Computed values

*AlH(CH3)2F → *Al(CH3)2F + *H on the Al/Ru-terminated RuAl(110) facet
functional: rev-vdW-DF2
remark: the saddle has no imaginary mode on a rigid slab; the saddle is mainly another motion than the bond's breaking
Al-H distance in the transition state (breaking bond): 1.94 Å
net Bader charge on the adsorbate in the transition state: -0.44 e
zero-point correction to the forward barrier: -0.02 eV

reaction AlH3(N(CH3)3)* → AlH2(N(CH3)3)* + H* on Al/Rh-terminated RhAl(110) precovered with 15.8 Al per nm², lateral cell area: 1.01 nm²
functional: rev-vdW-DF2
remark: the barrier may be too high, as the path starts above the reactants' lowest state; the surface itself rearranges
Al-H distance in the transition state (breaking bond): 2.86 Å
magnitude of the transition state's imaginary frequency (rigid slab): 17 cm-1
zero-point correction to the forward barrier: -0.04 eV

AlH3Cl* → AlH2Cl* + H*, Al/Cu-terminated θ-CuAl2(101)
functional: rev-vdW-DF2
Al-H distance in the transition state (breaking bond): 1.81 Å
magnitude of the transition state's imaginary frequency (rigid slab): 78 cm-1
net Bader charge on the adsorbate in the transition state: -0.72 e
zero-point correction to the forward barrier: -0.02 eV